First-principles data

Calculations on a (110) slab of thortveitite-type scandium pyrogermanate (5.1 Å film) with HSEsol yield an E_vac − E_CBM of 2.78 eV. With WC, we obtain for a sheet of Hf2PtSe3Te3 an E_vac − E_CBM of 4.56 eV. With vdW-DF-C09, we obtain for a (110) slab of La2AuP2O (C2/m, monoclinic) (11.9 Å film) an E_vac − E_CBM of 2.33 eV. With HSE12s, we obtain for a sheet of Sn2TeS6 (P-31m) (4 layers) an E_vac − E_CBM of 4.87 eV. With r2SCAN+rVV10, we obtain for a (010) slab of MgBeCd2Te4 (Cm, monoclinic) (11.0 Å film) an E_vac − E_CBM of 3.36 eV. Calculations on the (11-20) surface of HgZn2S3 (P3m1) (9.7 Å film) with DFT-HSE06 yield an E_vac − E_CBM of 3.96 eV. Calculations on a two-dimensional (2D) nanosheet of TiSnPtS6 (Cm, monoclinic) (2 layers) with r2SCAN+rVV10 (remark: doubtful) yield an E_vac − E_CBM of 5.33 eV. Calculations on a (11-20) slab of Al5PAsSb3 (R3m, rhombohedral) (6.3 Å film) with mTASK yield an E_vac − E_CBM of 4.55 eV.